Q: What does r2SCAN give for the Ca$_6$IrAg$_5$ (010) surface [Cmmm] (7.6 Å film)?
A: The surface energy γ is 0.64 J m-2.

Q: What does PET-OMAD-S (machine-learned potential) give for the (100) surface of TaPd2Cu [I4/mmm] (3.8 Å film)?
A: The surface energy γ is 2.17 J m-2.

Task: estimate the r2SCAN+D3(BJ)-ATM result for the BaTiO$_3$ (100) surface [C2/m] (12.9 Å film).
Answer: surface energy γ 0.46 J m-2

Task: estimate the r2SCAN result for the Pb$_5$STe$_4$ (010) surface [C2/m] (4.5 Å film).
Answer: surface energy γ 0.21 J m-2

Q: What does HSE06 give for the BaSrIrGa (11$\bar{2}$0) surface [R3m] (4.3 Å film) (remark: doubtful: it includes the strain energy of another functional's geometry)?
A: The surface energy γ is 0.48 J m-2.

Q: What does PET-OMat-S (machine-learned potential) give for the (010) surface of CsZnAs [C2/m] (8.3 Å film)?
A: The surface energy γ is 0.29 J m-2.

Q: What does r2SCAN+D3(BJ) give for the NaO$_3$Cl (001) surface [P2$_1$3] (9.9 Å film)?
A: The surface energy γ is 0.28 J m-2.

Q: What does mBEEF give for the (11-20) surface of MgPb2Sn2S5 [R3m] (8.0 Å film) (remark: doubtful: it includes the strain energy of another functional's geometry)?
A: The surface energy γ is 0.06 J m-2.

Task: estimate the PBEsol result for the BeHgS$_2$ (010) surface [Pmn2$_1$] (7.6 Å film).
Answer: surface energy γ 0.33 J m-2

Task: estimate the PET-OMAD-S (machine-learned potential) result for the PtCu$_5$ (001) surface [P2/m] (18.7 Å film).
Answer: surface energy γ 1.77 J m-2

Q: What does HSE06 give for the (100) surface of Cd3Hg2SeTe4 [Imm2] (9.1 Å film)?
A: The surface energy γ is 0.18 J m-2.

Q: What does SCAN+rVV10 give for the Bi$_2$SeO$_6$ (110) surface [Ccce] (10.7 Å film) (remark: doubtful: it includes the strain energy of another functional's geometry)?
A: The surface energy γ is 0.45 J m-2.

Q: What does PBEsol give for the BaAgSi (11$\bar{2}$0) surface [P6$_3$/mmc] (8.7 Å film)?
A: The surface energy γ is 0.85 J m-2.

Task: estimate the TPSS result for the MgB$_4$ (001) surface [Pnma] (3.7 Å film) (remark: doubtful: it includes the strain energy of another functional's geometry).
Answer: surface energy γ 2.17 J m-2

Task: estimate the N12 result for the LaPd$_8$In$_2$ (010) surface [P$\bar{1}$] (18.5 Å film) (remark: doubtful: it includes the strain energy of another functional's geometry).
Answer: surface energy γ 1.33 J m-2

Q: What does HSE12s give for the SrMgPdGe$_2$ (100) surface [I$\bar{4}$m2] (6.4 Å film) (remark: doubtful: it includes the strain energy of another functional's geometry)?
A: The surface energy γ is 1.04 J m-2.

Q: What does optB86b-vdW give for the PtTe$_5$ (100) surface [Cmmm] (8.2 Å film) (remark: doubtful: it includes the strain energy of another functional's geometry)?
A: The surface energy γ is 0.72 J m-2.

Q: What does PET-MAD-S 1.6 (machine-learned potential) give for the (10-10) surface of Sc3Pd2In3 [P-62m] (19.2 Å film)?
A: The surface energy γ is 1.56 J m-2.

Q: What does r2SCAN give for the GeO$_2$ (100) surface [Pna2$_1$] (5.2 Å film)?
A: The surface energy γ is 0.72 J m-2.

Task: estimate the mBEEF result for the (11-20) surface of CaCuAs [P-6m2] (10.2 Å film) (remark: doubtful: it includes the strain energy of another functional's geometry).
Answer: surface energy γ 0.99 J m-2

Task: estimate the HSE06 result for the (110) surface of Mg3Pb4Se7 [C2/m] (8.0 Å film).
Answer: surface energy γ 0.26 J m-2

Q: What does LDA give for the TaWMo (100) surface [I4mm] (12.7 Å film) (remark: doubtful: it includes the strain energy of another functional's geometry)?
A: The surface energy γ is 4.29 J m-2.

Task: estimate the SG4 result for the V$_3$WCr (110) surface [C2/m] (8.7 Å film) (remark: doubtful: it includes the strain energy of another functional's geometry).
Answer: surface energy γ 3.36 J m-2

Q: What does HSE06 give for the (0001) surface of Ni [R-3m] (12.0 Å film) (remark: doubtful: it includes the strain energy of another functional's geometry)?
A: The surface energy γ is 1.42 J m-2.
Measurements on Ni (Fm-3m) find a mean surface energy of 1.82 J/m².